Computed values

At the DFT-r2SCAN level, an O atom (bonded to 2 In and 2 Zn; to 2 In and 1 Zn without the defect; 2.86 Å from the defect) at interstitial H (charge -1; as H on metal; nearest metals In at 2.0 Å, In at 2.0 Å, Zn at 2.8 Å, In at 2.9 Å and In at 3.8 Å) in a-In-Zn-O (cation ratio In:Zn = 1:1) (remark: not checked against measurements; a learned potential made the glass; usually not the lowest form at this charge; without the cell's charged background, about 0.2 eV higher per unit of positive charge; with the core hole its sign may differ) shows a ΔEB(O 1s, initial state) with respect to the pristine-film O average of -0.17 eV and an initial-state O 1s core-level binding energy shift relative to the same atom in the defect-free structure of 0.07 eV.
At the scalar-relativistic MP2 level, a free pair of neutral nitrogen and zinc atoms (lowest-energy state found, with respect to the isolated atoms) (remark: not checked against measurements) shows a pair potential V(r) at r = 0.9 Å of 47.87 eV, a pair potential V(r) at r = 1 Å of 29.75 eV, a pair potential V(r) at r = 1.1 Å of 18.14 eV, a pair potential V(r) at r = 1.2 Å of 10.53 eV, a pair potential V(r) at r = 1.3 Å of 5.898 eV and a pair potential V(r) at r = 1.4 Å of 3.169 eV.
According to transition-state theory on r2SCAN+rVV10, the reaction HfCl4 → HfCl3* + Cl* at a full inhibitor layer of ethanol (bound by EtOH → C2H5O* + ½ H2; 6.7 per nm²) on clean W(110) surface (1.48 nm² periodic slab, gas held at 10 Pa) (remark: not checked against measurements; a product has no bond to the surface, and might desorb; from a constrained structure, not a true saddle; includes a rearrangement of the surface; the inhibitors move aside, over an unknown barrier; the top may be a constrained point on the way into the layer; with estimated vibrations) has a log10 of the net rate per site in s⁻¹ at 150 °C, ignoring competing reactions of -9.6, a log10 of the net rate per site in s⁻¹ at 250 °C, ignoring competing reactions of -7.9 and a log10 of the net rate per site in s⁻¹ at 350 °C, ignoring competing reactions of -6.7.
According to DFT-r2SCAN, heavily molybdenum-doped ZnO (P63mc, 2.78% of the zinc replaced, 1.2×10²¹ dopant atoms/cm³) (without spin-orbit coupling, r2SCAN cell size and shape kept as before doping, periodically spaced neutral dopants, local point group 3m) (remark: not checked against measurements) has a mean energy of the third-lowest minority-spin Mo d level in the conduction band (above the valence band edge) of 3.94 eV, a bottom of the third-lowest minority-spin Mo d level in the conduction band (above the valence band edge) of 3.71 eV, a top of the third-lowest minority-spin Mo d level in the conduction band (above the valence band edge) of 4.27 eV, a filling of the third-lowest minority-spin Mo d level in the conduction band of 0.0 % and a share on Mo of the third-lowest minority-spin Mo d level in the conduction band of 55 %.
At the B3LYP-D4/C-PCM level, the sixth transition state in the aqueous cleavage of the Si-N bond of Si(NH2)3-N(SiH3)2 (a cluster model of silicon nitride) by water (helped by H3PO4) (3 further explicit waters, etchant at 1 mol/L, associative path; at this point: Si-N breaks) shows a Si(central)–N(leaving) bond length of 2.698 angstrom and a magnitude of the imaginary vibrational frequency of 67 cm^-1.
At the HSE06 on r2SCAN geometries level, an In atom (bonded to 6 O; 3.02 Å from the defect) at interstitial H (charge -1; as H on metal; nearest metals Ga at 1.9 Å, In at 2.0 Å, Zn at 2.5 Å, In at 3.0 Å and In at 3.1 Å) in amorphous oxide with a metal composition of In:Ga:Zn = 2:1:1 (remark: such values missed their lab check, which had only other elements; a learned potential made the glass; usually not the lowest form at this charge) shows a quadrupole coupling constant C_Q of ¹¹⁵In of -248 MHz.
According to HSE06 on r2SCAN geometries, a Zn atom (with a share of the trapped electrons; neighbours O at 1.96, 1.99 and 2.04 Å; nearest metal Zn at 2.48 Å; 2.11 Å from the defect) at an O vacancy holding one H (charge -1; as H on metal; the missing O was bonded to 1 In, 1 Ga and 2 Zn; nearest metals Zn at 1.6 Å, In at 1.6 Å, Zn at 2.1 Å, Zn at 2.4 Å and Ga at 2.9 Å) in amorphous oxide with a metal composition of In:Ga:Zn = 1:1:4 (remark: such values missed their lab check; a learned potential made the glass; it may ionize in a larger cell; metals trap two of the electrons, and in HSE06 such forms are almost never as stable as charge +1) has a C_Q (e²qQ/h) of ⁶⁷Zn of 27.6 MHz and an asymmetry parameter η of the electric field gradient tensor of 0.16.
At the scalar-relativistic r2SCAN level, an isolated pair of neutral C and Ni atoms (lowest electronic state found, head-on collision, by centre-of-mass energy) (remark: not checked against measurements) shows a minimum internuclear distance at a collision energy of 1000 eV of 0.342 angstrom and a minimum internuclear distance at a collision energy of 3000 eV of 0.2119 angstrom.
According to dielectric-dependent range-separated hybrid r2SCAN, Zn on Mo's site in free-standing monolayer 2H-MoSe2 (remark: such values missed their lab check) has a (1+/0) CTL above the VBM of 0.39 eV, a (1+/0) CTL below the CBM of 2.05 eV, a vacuum-referenced (+1/0) charge transition level of -5.60 eV, a (0/1−) CTL above the VBM of 1.15 eV, a (0/1−) CTL below the CBM of 1.29 eV and a vacuum-referenced (0/-1) charge transition level of -4.84 eV.
At the DD-PBE0 level, F on O's site in amorphous InGaZnO4 of low density (5.53 g/cm³) (at an O site originally bonded to Ga at 1.83 Å, Zn at 1.98 Å, In at 2.16 Å, Zn at 2.49 Å, Fermi level at the conduction band minimum, against ½F2 and ½O2) (remark: a learned potential made the glass; not checked against measurements; one site in one model) shows an E_form, charge state +1 of -0.09 eV and an E_form, charge state -1 of 0.39 eV.
At the r2SCAN+rVV10 level, the added Ir atom (originally bonded to 3 Ir) carrying 2 Cl and 1 CO on Ir(111) with an adatom (1.59 nm² cell) (remark: a state may be metastable) shows a Bader charge of the Ir atom of 0.52 e, a total Bader charge of the ligands of -1.01 e, an Ir atom outward displacement of 0.15 angstrom, a shortest bond length between the Ir atom and the surface of 2.54 angstrom and a number of bonds still linking the Ir atom to the surface of 3.
According to optB88-vdW//rev-vdW-DF2, a TiF4 adsorbate on γ-phase TiAl(110) with Al termination (remark: the same calculation in rev-vdW-DF2 missed its lab check on binding energies) has an adsorption free energy in the harmonic approximation at 200 °C and 10 Pa of -1.29 eV, an adsorption free energy in the harmonic approximation at 300 °C and 10 Pa of -1.02 eV and an adsorption free energy in the harmonic approximation at 400 °C and 10 Pa of -0.75 eV.
According to DFT-r2SCAN, Pt_ad on Pt-terminated I4/mmm Pt2Si(101) (most stable termination, unreconstructed) (remark: not checked against measurements; this ideal face wouldn't be stable in equilibrium) has a Vineyard attempt frequency along [010] of 1.5 THz and a TS imaginary frequency, magnitude, [010] direction of 1.2 THz.
At the transition-state theory on HSE06-D3(BJ)//r2SCAN+rVV10 level, the reaction O-H* + SiMe2(nOct)(NMe2) → O-SiMe2(nOct)* + HNMe2 (SiMe2(nOct)(NMe2) = (dimethylamino)dimethyl(octyl)silane) on amorphous SiO2 with 4.1 OH per nm² (2.90 nm² cell, gas at 10 Pa) (remark: r2SCAN+rVV10 missed its lab check on sticking probabilities; a lower path may exist; no saddle was found; one patch of a glass that a learned potential made; the slab has a lower form) shows a decadic logarithm of the reaction probability per incident molecule at 250 °C of -2.8.
According to ωB97M-V//ωB97X-D3(BJ), the product-side complex on the gas-phase silylation pathway from HfF4 + SiH4 to Hf(SiH3)F3 + HF (multiplicity: singlet) (remark: not checked against measurements) has a H − H(separated reactants) at 298 K of 181.5 kJ/mol.
At the r2SCAN+rVV10 level, rutile-phase TiO2 containing 2 La in place of Ti and 1 vacant O site per 8 formula units (minimum-energy arrangement among those tried, (001) film, biaxial in-plane strain = -2%, P1, ideal rutile coordinate system with a ≤ b) (remark: not checked against measurements; the rutile cell is partly reconstructed; undoped rutile TiO2 comes out much too soft; includes local shifts around the defects) shows a mean Ti polar displacement along the a axis of 0.020 angstrom, an average b-axis polar displacement of titanium atoms of 0.006 angstrom, an average c-axis polar displacement of titanium atoms of 0.063 angstrom and a point-charge polarization with formal ionic charges of 10.1 μC cm⁻².